Compound; System; Theory; Remark; Result
silicon-doped tetragonal-phase HfO₂ (P42/nmc), doping level 6.25% of cation sites; -1% biaxial strain relative to the polar phase's (111) plane, lowest-energy orientation for this phase, one Hf₃₀Si₂O₆₄ SQS cell; HSE06 on r2SCAN+rVV10 geometries; "not checked against measurements; the tetragonal cell is distorted, and is tetragonal only on average"; computed bandgap (counting any defect levels) 6.3 eV
Pca21-phase ZrO₂ doped with 6.25% La and 3.12% Ge (cation-site basis) and containing 1.56% compensating O vacancies (O-site basis); cell relaxed to zero stress, single Zr₂₉La₂GeO₆₃ SQS, all units switched together through Pbcm, oxygen penetrating the cation planes; HSE06 on r2SCAN+rVV10 geometries; -; computed bandgap (at the transition state) 4.9 eV
wurtzite ZnO with Li on 16.7% of the cation sites and Al on 16.7% of the cation sites; stress-free, one quasi-random Zn32Li8Al8O48 cell; DFT-PBEsol; the same calculation in HSE06 missed its lab check; computed bandgap (counting any defect levels) 0.9 eV
Y-doped tetragonal (P42/nmc) ZrO₂ with Y on 12.5% of cation sites and compensating vacancies on 3.12% of O sites; -2% biaxial strain relative to the polar phase's (111) plane, lowest-energy orientation for this phase, one Zr₂₈Y₄O₆₂ SQS cell; r2SCAN+rVV10; not checked against measurements; computed bandgap (counting any defect levels) 4.4 eV
Ga-substituted Al₀.₇₅Sc₀.₂₅N in the layered hexagonal phase, kept flat, with Ga at 16.7% cation-site occupancy; -3% biaxial strain relative to the wurtzite phase's (0001) plane, one Al₂₈Sc₁₂Ga₈N₄₈ SQS cell; HSE06 on r2SCAN+rVV10 geometries; this method missed its lab check; computed bandgap (counting any defect levels) 3.5 eV
tetragonal (P42/nmc) Hf0.5Zr0.5O2 with Al on 6.25% of the cation sites and compensating vacancies on 1.56% of the O sites; clamped to the polar phase's (111) plane at +2% biaxial strain, in its own lowest orientation, one quasi-random Hf15Zr15Al2O63 cell; HSE06 on r2SCAN+rVV10 geometries; "not checked against measurements; the tetragonal cell is distorted, and is tetragonal only on average"; computed bandgap (counting any defect levels) 5.7 eV
Ti-alloyed polar Pca2₁ ZrO₂ with Ti on 6.25% of cation sites; (111) film, equibiaxial strain 0%, one SQS realization (Zr₃₀Ti₂O₆₄), lowest unconstrained path found for polarization switching in 32 f.u.; HSE06 on r2SCAN+rVV10 geometries; -; computed bandgap (at the transition state) 5.0 eV
180° domain wall on (110) in polar orthorhombic (Pca21) Hf₀.₅Zr₀.₅O₂; with the tetragonal pattern reversed and the polar layers in register, cations ordered in planes that alternate along c; HSE06 on r2SCAN+rVV10 geometries; not checked against measurements; "computed bandgap (of a single domain, on the supercell's k-mesh) 5.6 eV; computed bandgap (with the walls, on the supercell's k-mesh) 5.7 eV; VBM shift relative to a single domain -0.02 eV; CBM relative to the single-domain CBM 0.00 eV"
perovskite BaSnO3; (110) film at 0% biaxial strain, space group C2/m; DFT-PBEsol; "not checked against measurements; its symmetry isn't settled"; computed bandgap 1.0 eV
Ti-alloyed polar Pca2₁ Hf₀.₅Zr₀.₅O₂ with Ti on 6.25% of cation sites; (001) layer biaxially strained by +3%, one Hf₁₅Zr₁₅Ti₂O₆₄ quasirandom cell, no configurational averaging; r2SCAN+rVV10; not checked against measurements; computed bandgap (counting any defect levels) 3.5 eV
wurtzite AlN doped with 8.33% La on the cation sites; (0001) film, equibiaxial strain -3%, one SQS realization (Al₄₄La₄N₄₈), lowest unconstrained path found for polarization switching in 48 f.u.; HSE06 on r2SCAN+rVV10 geometries; -; computed bandgap (at the transition state) 3.8 eV
wurtzite GaN doped with 8.33% Gd on the cation sites; (0001) layer under equibiaxial strain of +3%, one Ga₄₄Gd₄N₄₈ special quasi-random cell, domain-wall-free polarity inversion through the h-BN-like layered structure; HSE06 on r2SCAN+rVV10 geometries; 4f levels left out; computed bandgap (at the transition state) 2.6 eV
bilayer of α-In2Se3-type In2S3 (fourfold side down) in AbBcA BaAcB stacking; atomic planes listed from the bottom, A/B/C for anions and a/b/c for cations; HSE06 on r2SCAN+rVV10 geometries; "not checked against measurements; a layer's own planes slip at some shifts, so it may keep its form only by symmetry"; computed bandgap 0.4 eV
Al:HfO₂, monoclinic P21/c, with Al on 6.25% of cation sites, compensating V_O on 1.56% and uncompensated V_O on 1.56% of O sites; relaxed lattice parameters and positions (zero stress), one Hf₃₀Al₂O₆₂ SQS, no configurational averaging; DFT (LDA); not checked against measurements; computed bandgap (counting any defect levels) 1.9 eV
Y-doped tetragonal (P42/nmc) ZrO₂ with Y on 18.8% of cation sites and compensating vacancies on 4.69% of O sites; relaxed lattice parameters and positions (zero stress), one Zr₂₆Y₆O₆₁ SQS, no configurational averaging; HSE06 on r2SCAN+rVV10 geometries; "not checked against measurements; nearer to cubic than to tetragonal"; computed bandgap (counting any defect levels) 5.5 eV
antipolar orthorhombic Pbca Hf₀.₅Zr₀.₅O₂ with cation fractions of 6.25% yttrium and 6.25% tantalum; relaxed lattice parameters and positions (zero stress), one Hf₁₄Zr₁₄Y₂Ta₂O₆₄ SQS, no configurational averaging; r2SCAN+rVV10; not checked against measurements; computed bandgap (counting any defect levels) 4.2 eV
anatase TiO2 with 1 In for Ti and 1 P for Ti in 8 formula units; lowest arrangement found, stress-free, space group Cm; r2SCAN+rVV10; not checked against measurements; computed bandgap 2.8 eV
perovskite SrTiO3 with 5 Sn for Ti in 8 formula units; one quasi-random cell, stress-free, space group P1; HSE06 on r2SCAN+rVV10 geometries; "not checked against measurements; its symmetry isn't settled"; computed bandgap 4.4 eV
polar Pca2₁ phase of HfO₂ with 3.12 cat.% Lu and 3.12 cat.% Ta; zero external stress, single Hf₃₀LuTaO₆₄ SQS cell, concerted ferroelectric switching via tetragonal geometry; HSE06 on r2SCAN+rVV10 geometries; -; computed bandgap (at the transition state) 5.6 eV
tetragonal (P42/nmc) Hf0.5Zr0.5O2 with Gd on 6.25% of the cation sites and compensating vacancies on 1.56% of the O sites; clamped to the polar phase's (001) plane at +2% biaxial strain, in its own lowest orientation, one quasi-random Hf15Zr15Gd2O63 cell; r2SCAN+rVV10; "not checked against measurements; the tetragonal cell is distorted, and is tetragonal only on average; 4f levels left out"; computed bandgap (counting any defect levels) 4.4 eV
perovskite-structured SrTiO₃; (001) film clamped to the lattice of SrMoO3, space group Ima2; HSE06 on r2SCAN+rVV10 geometries; not checked against measurements; computed bandgap 3.7 eV
titanium-doped tetragonal-phase ZrO₂ (P42/nmc), doping level 12.5% of cation sites; relaxed lattice parameters and positions (zero stress), one Zr₂₈Ti₄O₆₄ SQS, no configurational averaging; HSE06 on r2SCAN+rVV10 geometries; not checked against measurements; computed bandgap (counting any defect levels) 4.8 eV
monoclinic (P21/c) ZrO2 with Ga on 6.25% of the cation sites and Nb on 6.25% of the cation sites; stress-free, one quasi-random Zr28Ga2Nb2O64 cell; HSE06 on r2SCAN+rVV10 geometries; not checked against measurements; computed bandgap (counting any defect levels) 4.6 eV
anatase TiO2 with 3 Zr for Ti in 8 formula units; one quasi-random cell, stress-free, space group P2; DFT-PBEsol; not checked against measurements; computed bandgap 2.3 eV